Computed values

Calculations on the gas-phase dissociation Zn(NHtBu) → Zn + NHtBu with B2GP-PLYP-D3(BJ)//ωB97X-D3(BJ) (remark: not checked against measurements) yield a 0 K bond dissociation energy of 0.82 eV.

Calculations on the gas-phase dissociation N2H → NH + N (parent molecule: diazenyl radical) with B2GP-PLYP-D3(BJ)//ωB97X-D3(BJ) (remark: not checked against measurements; the neutral has a lower form) yield a 0 K bond dissociation energy of 5.86 eV.

With ωB97M-V//ωB97X-D3(BJ), we obtain for H atom loss from gaseous As(O)H to form AsO (remark: not checked against measurements) a 0 K bond dissociation energy of 2.48 eV.

Calculations on the gas-phase dissociation AsH2(SiMe3) → AsH2 + SiMe3 with CCSD(T)//ωB97X-D3(BJ) (remark: not checked against measurements) yield a 0 K bond dissociation energy of 2.92 eV.

Calculations on the gas-phase dissociation IrCp(C2Me2) → Ir(C2Me2) + Cp (C2Me2: 2-butyne) with ωB97M-V//ωB97X-D3(BJ) (remark: not checked against measurements) yield a 0 K bond dissociation energy of 4.93 eV.

Calculations on the gas-phase dissociation ZnEt(NEt2) → ZnEt + NEt2 with r²SCAN-D4//ωB97X-D3(BJ) (remark: not checked against measurements) yield a 0 K bond dissociation energy of 2.82 eV.

Calculations on the gas-phase dissociation nPr → C3H6 + H (parent molecule: propyl radical) with CCSD(T)//ωB97X-D3(BJ) (remark: not checked against measurements) yield a 0 K bond dissociation energy of 1.37 eV.

With r²SCAN-D4//ωB97X-D3(BJ), we obtain for the gas-phase dissociation ZrCl4(OMe2) → ZrCl4 + Me2O (remark: not checked against measurements) a 0 K bond dissociation energy of 0.69 eV.

With ωB97M-V//ωB97X-D3(BJ), we obtain for the reaction RuO2(OH)2(g) → RuO2(OH)(g) + OH(g) (remark: not checked against measurements) a 0 K bond dissociation energy of 2.71 eV.

Calculations on O atom loss from gaseous SiOF2 to form SiF2 with ωB97M-V//ωB97X-D3(BJ) (remark: not checked against measurements) yield a 0 K bond dissociation energy of 5.09 eV.

Calculations on the gas-phase dissociation Al(NEt2)2 → Al(NEt2) + NEt2 with r²SCAN-D4//ωB97X-D3(BJ) (remark: not checked against measurements) yield a 0 K bond dissociation energy of 2.02 eV.

With ωB97M-V//ωB97X-D3(BJ), we obtain for the gas-phase dissociation PH2(vinyl) → PH(vinyl) + H (remark: not checked against measurements) a 0 K bond dissociation energy of 3.24 eV.

Calculations on the gas-phase dissociation TaF5(SMe2) → TaF5 + Me2S with ωB97M-V//ωB97X-D3(BJ) (remark: not checked against measurements) yield a 0 K bond dissociation energy of 1.00 eV.

With CCSD(T)//ωB97X-D3(BJ), we obtain for the gas-phase dissociation BMe2(NH3) → BMe(NH3) + CH3 (remark: not checked against measurements) a 0 K bond dissociation energy of 3.59 eV.

Calculations on the gas-phase dissociation GaCl2(NEtMe) → GaCl2 + NEtMe with r²SCAN-D4//ωB97X-D3(BJ) (remark: not checked against measurements) yield a 0 K bond dissociation energy of 2.88 eV.

Calculations on the gas-phase dissociation BF3(SMe2) → BF2(SMe2) + F with ωB97M-V//ωB97X-D3(BJ) (remark: not checked against measurements) yield a 0 K bond dissociation energy of 7.28 eV.